[r²SCAN on r²SCAN+rVV10 geometries] hydroxylated alpha-phase Al₂O₃ (0001) with 15.3 × 10¹⁴ bridging OH groups per cm², O atom (in a molecule with no bond to the surface; bonded to H and C; accepting 2 H bonds from O, donating an H bond to O) of intact adsorbed iPrOH, at a coverage of 0.73/nm²: net Bader charge of the oxygen atom in the ground state = -1.25 e, Bader charge of O with the core hole (hole charge included) = -0.74 e, adsorbate Bader electron gain in the core-hole state (overstates charge transfer) = 0.12
[r²SCAN on r²SCAN+rVV10 geometries] bare monoclinic HfO2(-111), surface O atom (bonded to 2 Hf, and to Si of the adsorbate; 0.1 Å above the adsorbate-free surface's top heavy atom) beside reacted SiMe2(NMe2)2 (split into C4H12NSi (on Hf and O) and C2H6N (on Hf)), coverage 0.76 per nm² (remark: other products may be lower): net Bader charge of the oxygen atom in the ground state = -1.50 e, Bader charge of O with the core hole (hole charge included) = -0.88 e
[r²SCAN on r²SCAN+rVV10 geometries] α-cristobalite SiO₂(101) slab with single (Q3) silanols at a coverage of 4.9 nm⁻², surface O atom (bonded to Si, and to Mg of the adsorbate; accepting an H bond from N; level with the adsorbate-free surface's top heavy atom; one of 2 alike) beside reacted bis(N,N'-diisopropylacetamidinato)magnesium (turned into C16H36MgN4 (with H2 from the slab, on O)), at a coverage of 0.61/nm² (remark: other products may be lower): net Bader charge of the oxygen atom in the ground state = -1.58 e, Bader charge of O with the core hole (hole charge included) = -0.88 e, max–min spread in initial-state O 1s chemical shifts among like atoms = 0.06 eV